Within DFT (LDA), a neutral Al-on-P antisite in AlBNP (R3m) (28-atom cell) (remark: doubtful) is found to have a total spin magnetic moment of the cell of 0.201 Bohr magnetons and a largest atomic spin magnetic moment of 0.018 Bohr magnetons.
A neutral missing In atom (next to 1 In and 3 S) in In₂SeS (P6̄m2) (32-atom host supercell) was studied in DFT (LDA) (remark: doubtful), where its total spin magnetic moment of the cell equals 0.318 Bohr magnetons and its largest atomic spin magnetic moment equals 0.042 Bohr magnetons.